Simulation summary

Crystal; Symmetry; Theory; Formation energy [eV/atom]
ordered Sc₀.₅In₀.₅N; C2/m; PET-MAD-S 1.6 (machine-learned potential); -1.1